First-principles data

Compound  Space group  System  measured  Functional  Remark  Result
Cu2ThBa2Se5  C2/m, No. 12  neutral V(Cu) defect, 30 atoms per supercell, pure elements as reference  -  PET-OMat-S (machine-learned potential)  -  defect formation enthalpy ΔHf 0.3 eV
Tl3SeF (100)  P21/m, No. 11  15.2 Å slab  -  DFT (r2SCAN)  -  E_vac − E_VBM 3.9 eV
TaAs  I41md, No. 109  Pt(Ta) defect, site fraction 1/18  -  DFT-PBEsol  -  calculated HOMO-LUMO energy gap ΔEHL 0.000 eV
ScZnIn  P-62m  (10-10) surface, 19.7 Å film  -  r²SCAN+SOC  -  E_vac − EF 4.0 eV
Sr2Mg2SiSn  P21/m, No. 11  -  -  PET-OMAD-S (machine-learned potential)  -  E_form -0.5 eV atom⁻¹
Ac2SrS2H4 (100)  I4/mmm, No. 139  4.2 Å slab  -  hybrid DFT (HSE06)  -  calculated band gap 3.1 eV
GaIn2Te3 (110)  I4/mmm, No. 139  12.1 Å slab  -  DFT-PBEsol  doubtful  density of electronic states g(E) within roughly 0.2 eV on either side of the Fermi level 0.396 states/eV per atom
rutile NiF2  P42/mnm  Cl substituting for F, 1 in 16  undoped NiF2 (P42/mnm): band gap 9.0 eV  DD-RSH-CAM  -  calculated maximum bandgap in the neighbourhood of the Fermi energy 7.849 eV; calculated HOMO-LUMO energy gap ΔEHL 7.849 eV; total magnetic moment per cell 0.000 Bohr magnetons; largest on-site spin moment 1.882 Bohr magnetons